[r2SCAN meta-GGA] Pd2GaSb (P21/c): G-modulus = 37 GPa, Young's modulus = 100 GPa
[r2SCAN meta-GGA] Y₃CoO₆ (Cmc2₁): G-modulus = 60 GPa, Young's modulus = 158 GPa
[r2SCAN meta-GGA] CdAlSbS (Pca2₁): G-modulus = 24 GPa, Young's modulus = 63 GPa
[r²SCAN+rVV10] PtGa₁₅Ge₄Sb₈Te₄ (Cm): G-modulus = 28 GPa, Young's modulus = 73 GPa
[r²SCAN+rVV10] Pt₃In₂Bi (P6/mmm): G-modulus = 20 GPa, Young's modulus = 56 GPa
[r2SCAN meta-GGA] Na₂CdCl₄ (Pbam): G-modulus = 12 GPa, Young's modulus = 32 GPa
[r²SCAN+U+rVV10] TiSiO3 (C2/m): G-modulus = 56 GPa, Young's modulus = 148 GPa
[r²SCAN+rVV10] Ta5W (C2/m): G-modulus = 76 GPa, Young's modulus = 204 GPa
[r2SCAN meta-GGA] MgZnGe (F-43m): G-modulus = 32 GPa, Young's modulus = 82 GPa
[r²SCAN+rVV10] K₂MnS₂ (Ibam): G-modulus = 12 GPa, Young's modulus = 32 GPa
[r2SCAN meta-GGA] ErCu3Se3 (R-3), no spin: G-modulus = 28 GPa, Young's modulus = 74 GPa
[r2SCAN meta-GGA] CrIrO₄ (I4₁md): G-modulus = 109 GPa, Young's modulus = 286 GPa
[r2SCAN meta-GGA] ZrNi₄Ge₂ (P4₂/mnm): G-modulus = 75 GPa, Young's modulus = 199 GPa
[r2SCAN meta-GGA] MnNb₃O₆ (C2/m): G-modulus = 83 GPa, Young's modulus = 218 GPa
[DFT (PBEsol)] FeSi-type ReSi: G-modulus = 103 GPa, Young's modulus = 274 GPa
[r²SCAN+rVV10] Ba₃AlAs₃ (Cmce): G-modulus = 20 GPa, Young's modulus = 52 GPa